1. HfTi6N7 [I4/mmm], +1% biaxial strain in the (001) plane: PET-OMat-S (machine-learned potential) energy relative to the unstrained cell 3.581 meV/atom, mean in-plane stress, positive in tension 5.616 GPa